S added to a regular As-As bond near the interface of Al2O3 on the As-terminated (001) face of In0.5Ga0.5As, 1.2 Å into the In0.5Ga0.5As from its upper (001) interface with Al2O3, arsenic-terminated (interface 1); TASK (remark: one site in one model; shallow levels aren't counted; the passivant doesn't stay bonded at the defect; includes a wider rearrangement of the stack); energetically favoured charge state with EF at the top of the In0.5Ga0.5As valence band: 1 e; q(EF = E_CBM), In0.5Ga0.5As: -2 e